Crystal  Case  Theory  Remark  Result
aqueous reaction of HF with the Si model cluster SiH3-SiH3 that cleaves its Si–Si bond  1 further explicit water, etchant at 1 mol/L, direct path with no adduct  LC-ωPBE-D3(BJ)/SMD//B3LYP-D4  this method missed its lab check; a structure keeps a stray imaginary mode  Gibbs energy barrier at 25 °C (largest rise from the reactants or any minimum reached first) 157.1 kJ/mol; log10 of the Eyring rate per bond in s⁻¹ (25 °C, 1 mol/L of etchant) -14.7
H3O⁺-mediated Si–N hydrolysis in the SiN_x cluster model SiF3-NHSiH3 in aqueous acid  2 further explicit waters, etchant at 1 mol/L, an alternative to the lowest path found, associative path  PBE0-D3(BJ)/SMD//B3LYP-D4  this method missed its lab check; ωB97M-V's Si-N barriers are far below those from measured etch rates  Gibbs energy barrier at 25 °C (largest rise from the reactants or any minimum reached first) 53.1 kJ/mol